At the PBEsol level, the (110) surface of tetragonal SiTe2 (I-42d, #122) (15.5 Å thick film) shows a ⟨d_NN⟩ of 2.479 Å, a film thickness measured between the outermost atomic centers of 14.49 Å and a shortest nearest-neighbor distance of 2.319 Å.
According to PBE+D3, monoclinic InGaAl2SiO8 (Cm, #8) has an average electron effective mass of 0.36 m₀.